Computed values

pristine β-Ga2O3(010), C atom (in C2H5Zn; bonded to 3 H and C) of reacted ZnEt2 (split into C2H5Zn (on Ga and O) and C2H5 (on Ga)), coverage 0.73 per nm² | r2SCAN on r2SCAN+rVV10 geometries (remark: the surface is metastable, as it has a lower form; other products may be lower) | Q_Bader of C (ground state) -0.04 e | C Bader charge (core-hole state, incl. hole charge) -1.10 e | increase in the adsorbate's Bader electron population with the core hole (an overestimate of the charge transfer) 0.20
aqueous conversion of [Pb(C3H2O4)2(H2O)]²⁻ (distorted seesaw, singlet, ligand bound by 3 carboxyl O) to [Pb(C3H2O4)2]²⁻ (seesaw, singlet, ligand bound by 4 carboxyl O), balanced by liquid water; ligand, in any protonation state: malonate | PBE0-D3(BJ)/SMD//B3LYP-D4 with no outer waters (remark: not checked against measurements) | standard Gibbs energy change at 25 °C -11.9 kJ mol⁻¹
zinc-blende GaP (F-43m), Mg on Ga's site next to Zn on Ga's site, charge -1, spin 1/2, about Cs symmetry, nucleus: Zn with 4 P at 2.34 to 2.40 Å, part of the defect, 2.36 Å from the atom with the most spin | r2SCAN on HSE06 geometries (remark: probably depends on the cell's size) | quadrupole coupling constant of ⁶⁷Zn 13.1 MHz | site spin magnetisation (Voronoi-cell integration) 0.027 electrons
hafnon (HfSiO4), H–Ti defect pair (H_{i}–Ti_{Hf}), charge 0, spin 1/2, about C1 symmetry, nucleus: O with 1 Si at 1.61 Å, 1 Ti at 2.03 Å and 1 Hf at 2.20 Å, 2.03 Å from the atom with the most spin | PBEsol on HSE06 geometries | isotropic ¹⁷O hyperfine constant A_iso 7.68 MHz | ¹⁷O dipolar hyperfine coupling T (A∥ = a_iso + 2T) -2.71 MHz | e²qQ/h for ¹⁷O 2.95 MHz | site spin magnetisation (Voronoi-cell integration) 0.026 electrons
Ca/1H-WS2 free-standing monolayer with two adjacent top-face S monovacancies (one Ca atom) | RPBE on r2SCAN+rVV10 geometries (remark: the same calculation in r2SCAN+rVV10 missed its lab check; at its deepest site the atom has taken the place of one S, which it pushed off) | adsorption energy at the most stable site, relative to the isolated atom (positive = bound) 2.91 eV | energy at the most stable site relative to an adatom on the pristine sheet -2.66 eV
ligand-exchange pathway from NbI5 + TiCl4 to NbClI4 + TiCl3I in the gas phase | PW6B95-D3(BJ)//ωB97X-D3(BJ) (remark: not checked against measurements) | 298 K enthalpy of the transition structure for elementary step 2 of 2 on the singlet PES relative to infinitely separated reactants -22.5 kJ mol⁻¹
TeO2 in the amorphous state, reaction Te-O + H2O → Te-OH + H-O of one molecule with one Te-O bond, at one 2.13 Å bond picked for a low transition state, with the attacked Te bonded to 4 O, and the leaving O to 2 Te at an angle of 112° to the bond, at the transition state | r2SCAN+rVV10 (remark: a learned potential made the glass; a higher saddle may lie on the way) | imaginary frequency ω_i of the unstable mode in an otherwise rigid glass 142 cm⁻¹ | d(Te–O) between the attacked and leaving atoms 3.10 Å | distance of the molecule's oxygen atom from the attacked tellurium atom 2.42 Å | separation of the migrating hydrogen from the molecule-derived oxygen 1.16 Å | r(leaving O···transferred H) 1.26 Å
gaseous TaBr2, name: tantalum dibromide | binary-encounter-Bethe (BEB) theory on G0W0 levels//ωB97X-D3(BJ) (remark: not checked against measurements; a ground state's spin is unsure) | ⟨σ_ion v⟩ for Maxwellian electrons at kT_e = 2 eV 8.6e-16 m³/s | ⟨σ_ion v⟩ for Maxwellian electrons at kT_e = 3 eV 5.6e-15 m³/s | ⟨σ_ion v⟩ for Maxwellian electrons at kT_e = 5 eV 3e-14 m³/s | ⟨σ_ion v⟩ for Maxwellian electrons at kT_e = 10 eV 1.3e-13 m³/s
amorphous In-Ga-Zn-O (In:Ga:Zn = 1:2:1), O atom (neighbours Zn at 1.99 Å (which has 4 O), Zn at 2.02 Å (5 O), In at 2.09 Å (5 O), In at 2.11 Å (6 O); 2.61 Å from the defect) at an O vacancy holding one H (charge +1; as H on metal; the missing O was bonded to 1 In and 2 Ga; nearest metals Ga at 1.6 Å, Ga at 2.8 Å, In at 2.8 Å, In at 2.9 Å and Zn at 3.2 Å) | LAK ΔSCF on r2SCAN geometries (remark: not checked against measurements; a learned potential made the glass; without the cell's charged background, about 0.2 eV higher per unit of positive charge) | E_B(O 1s) − ⟨E_B(O 1s, defect-free film)⟩ -0.44 eV
reaction in which aqueous H2O2 retains its O–O bond while splitting the Sn–N bond of a SnF3-NHSn(OH)3 cluster mimicking an oxidized tin nitride surface, 3 further explicit waters, etchant at 1 mol/L, a path on which the metal first binds the new group | ωB97M-V/SMD//B3LYP-D4 (remark: this method missed its lab check; the metal has fewer neighbors than in many solids, so may react far more easily than its film; the metal may hold too few waters; ωB97M-V's barriers on metals are below measured ones; forms with a further bridge, which can be much lower, were left out) | largest free energy barrier at 25 °C measured from the reactants or any preceding minimum 81.8 kJ mol⁻¹ | base-10 logarithm of the per-bond Eyring rate in s⁻¹ at 25 °C and an etchant concentration of 1 mol L⁻¹ -1.5
near-interface O vacancy in HfO2/GaN(0001), 1.9 Å into the amorphous HfO2 from interface 2, the N face, (000-1), of GaN against HfO2, at a site bonded to 2 Hf | TASK (remark: one site in one model; one charge is only metastable; the same calculation in HSE06 missed its lab check) | +1/0 CTL relative to the GaN VBM 3.37 eV
sapphire (Al2O3), O–Hf defect pair (O_{i}–Hf_{Al}), charge +2, spin 1/2, about C1 symmetry, nucleus: Hf with 7 O at 1.98 to 2.45 Å, part of the defect, 2.45 Å from the atom with the most spin | PBEsol on HSE06 geometries (remark: the isotropic part lacks core polarization) | Hf-177 isotropic HFCC -3.17 MHz | dipolar ¹⁷⁷Hf hyperfine coupling constant T (A∥ = a_iso + 2T) -0.29 MHz
bilayer of BiTeBr (Te-Bi-Br from the bottom) in AbC BaC stacking, sites lettered from the bottom, anions in capitals | rev-vdW-DF2 (remark: not checked against measurements) | electrostatic potential step Δφ across the slab (vacuum above minus below) -1553.7 mV | in-plane rigid-layer mode frequency 12.7 cm⁻¹ | layer-breathing phonon frequency with the layers treated as rigid 21.8 cm⁻¹
diffusion of the Ta vacancy along the (10-12) twin boundary in WC-type TaN | r²SCAN (remark: not checked against measurements; the defect probably lies lower away from the boundary) | E_segr vs the same defect in bulk TaN (<0 = bound) -0.66 eV
interstitial H in non-crystalline In-Ti oxide of metal ratio In:Ti = 5:1, 155-atom sample no. 5, Fermi level at the conduction band minimum, against ½H2 | HSE06 (relaxed in HSE06) (remark: a learned potential made the glass; the activation energy is too high, to judge by measurements on In-Ga-Zn oxides) | ΔE_f(min) + ΔE_m(long-range) for charge state +1 0.29 eV
oxidative attack of H2O2 together with HCl on the Si–Si bond of the silicon model cluster SiH2(OH)-SiH3 in water, 3 further explicit waters, etchant at 1 mol/L, its parts already together, multistep oxidation | r2SCAN-D4/SMD//B3LYP-D4 (remark: this method missed its lab check; the change with temperature is unreliable) | log10 of the per-bond transition state theory rate in s⁻¹ at 80 °C with 1 M preformed etchant complex 4.1
reaction Ru(acac)2(CO)2* → Ru(acac)2(CO)* + CO* on Al-terminated RuAl(100) precovered with 1.9 acac per nm², 1.61 nm² cell, acac: acetylacetonate | optB88-vdW//rev-vdW-DF2 (remark: the same calculation in rev-vdW-DF2 missed its lab check on clean surfaces' barriers) | transition-state energy relative to that on the clean surface, both referenced to the gas phase -0.65 eV
AuAl2 (Fm-3m), interstitial Ar atom (Ar_{i}), another low site, Ar takes a site of Al and pushes that atom out, Ar next to 4 Au and 7 Al, host Al displaced off the lattice sites, 0.39 Å from the nearest ideal Al site | PBEsol on rescaled r2SCAN geometries (remark: not checked against measurements) | E − E_ref (no ZPE, ref. = most stable site in r2SCAN, with Ar adjacent to 8 Al + 6 Au) 0.45 eV
amorphous WO3, reaction W-O + H2O → W-OH + H-O of one molecule with one W-O bond, at one 1.94 Å bond picked as typical, with the attacked W bonded to 6 O, and the leaving O to 2 W at an angle of 121° to the bond | r2SCAN+rVV10 (remark: this method missed its lab check on reaction energies; a learned potential made the glass; other bonds change too; its cells are open ones, with large voids; the search is unsure in glasses with a metal) | ΔG_rxn (25 °C, each gas at 1 bar) 0.73 eV | ΔG_rxn (400 °C, each gas at 1 bar) 1.37 eV | ΔG_rxn (900 °C, each gas at 1 bar) 2.18 eV
N2O adsorbed on Ru(0001) precovered with 9.8 O per nm², 1.02 nm² cell | rev-vdW-DF2 | net Bader charge of the adsorbate -0.04 e | change in work function due to adsorption -0.42 eV | harmonic ν_max of the adsorbate 2325 cm⁻¹
Ge(111) whose top Ge atoms each carry one H, after 14.4 O per nm² have adsorbed, 1.25 nm² cell | r2SCAN+rVV10 (remark: a rebuilt layer, which a real surface needn't reach; this method missed its lab check on level shifts) | E_v of the slab's upper half relative to E_vac -6.16 eV | LUMO level of the upper half of the slab relative to vacuum -4.52 eV
an N vacancy with added 2 F near the interface of Si3N4 on the polar faces of GaN, 1.4 Å into the amorphous Si3N4 from interface 2, the N face, (000-1), of GaN against Si3N4 | TASK (remark: one site in one model; the same calculation in HSE06 missed its lab check) | +1/-1 CTL relative to the GaN VBM 2.07 eV
wurtzite GaN, Zn–Mg defect pair (ZnGa–MgGa), charge 0, spin 1, about Cs symmetry, nucleus: Ga with 4 N at 1.92 to 1.95 Å, 1.92 Å from the atom with the most spin, mean of 2 alike | HSE06 (remark: probably depends on the cell's size; the isotropic part lacks core polarization) | ⁶⁹Ga isotropic hyperfine coupling -53.1 MHz | dipolar hyperfine coupling T(⁶⁹Ga) (A∥ = A_iso + 2T) -0.43 MHz
Si-O bond-breaking step in the wet etch of Si(OSiH3)(CH3)2-OSiH3 (low-k organosilicate glass cluster model) by aqueous HF with H3PO4, 3 further explicit waters, etchant at 1 mol/L, its parts already together, associative path | ωB97M-V/C-PCM//B3LYP-D4 (remark: this method missed its lab check; the change with temperature is unreliable) | log10 of the per-bond transition state theory rate in s⁻¹ at 80 °C with 1 M preformed etchant complex -2.7 | log10 of the per-bond transition state theory rate in s⁻¹ at 160 °C with 1 M preformed etchant complex -1.8
amorphous oxide of In and Ga in the atomic ratio 2:1, Ga atom (bonded to 4 O at 1.81 to 1.85 Å), defect-free, quenched sample 6 | r2SCAN with semicore states (remark: such values missed their lab check; a learned potential made the glass; the sign means little, as η is near 1) | C_Q (e²qQ/h) of ⁷¹Ga 13.1 MHz
bare In0.5Ga0.5As(110), Si atom (bonded to 2 N and 2 C) of intact adsorbed SiMe2(NMe2)2, coverage 0.69 per nm² | r2SCAN ΔSCF on r2SCAN+rVV10 geometries (remark: not checked against measurements; the alloy is an ordered stand-in) | Si 2p3/2 core-level shift relative to Si bonded to 2 N and 2 C in gas-phase SiMe2(NMe2)2 0.27 eV | initial-state part of the Si 2p3/2 shift (relative to Si bonded to 2 N and 2 C in gaseous SiMe2(NMe2)2) 1.54 eV | final-state (screening) part of the Si 2p3/2 shift (relative to Si bonded to 2 N and 2 C in gaseous SiMe2(NMe2)2) -1.27 eV
Co segregant at the N-terminated Mo(110)/TiN(111) coincidence interface, one solute atom per 0.98 nm², matched at 14:13 surface cells, rotated by 0.8°, TiN strained by 0.2% and -2.7% | RPBE (remark: the same calculation in r2SCAN missed its lab check; an idealized interface, with no sites tried inside the TiN; the fracture surfaces are metastable) | free-surface minus interface segregation energy per solute atom (Rice-Wang, negative = embrittling), with the solute on the Mo fracture surface -0.67 eV
SiO2 (amorphous, surface OH: 4.1 nm⁻²), band of the antisymmetric Si-O stretch of O bonded to two Si (one mode per cell) at the reacting site before the step O-H* + O-SiMe2(NMe2)* → (O)2SiMe2* + HNMe2 (earlier: SiMe2(NMe2)2 binds at O-H and loses NMe2 as HNMe2), 1.5 nm² cell | rev-vdW-DF2 (remark: such values missed their lab check in r2SCAN+rVV10; one small patch, and a learned potential made the glass) | harm. freq. 1016 cm⁻¹
otherwise clean InN(10-10) surface, reaction Al(CH3)2* + H* → AlCH3* + CH4(g) (elimination from an adsorbed fragment; the group's CH3 leaves with the other site's H) at two bonded surface atoms (In-H and N-Al(CH3)2), 1.61 nm² cell | transition-state theory on RPBE//r2SCAN+rVV10 (remark: not checked against measurements; the surface rearranged as it relaxed) | log k (base 10, s⁻¹) relative to the beginning of the reaction pathway, T = 400 °C 4.1 | log k (base 10, s⁻¹) relative to the beginning of the reaction pathway, T = 550 °C 5.8 | log k (base 10, s⁻¹) relative to the beginning of the reaction pathway, T = 700 °C 7.0
gas-phase ion-pair formation e⁻ + NbCl5(SMe2) → NbCl4(SMe2)⁺ + Cl⁻ + e⁻ | ωB97M-V//ωB97X-D3(BJ) (remark: not checked against measurements) | thermodynamic energy threshold E_thr at 0 K 6.54 eV
InGaZnO4 (R3m) containing 1.4×10²¹ cm⁻³ of Y_Ga defects (11.1% of Ga sites), crystal with Ga and Zn in separate layers, periodic array of neutral dopants, at the undoped r2SCAN lattice, no spin-orbit coupling | TASK on r2SCAN geometries (remark: not checked against measurements) | rms electron–impurity matrix element times supercell volume at momentum transfer 0.73 Å⁻¹, 1.51 eV from the band edge 60 eV Å³
cubic La2O3, interstitial Pt atom (Pt_{i}) | HSE06 (remark: a lower state may be missing; a charge may not be stable; the guest may have taken a host atom's site; a further charge may be stable; this method missed its lab check) | lowest stable charge state -2 e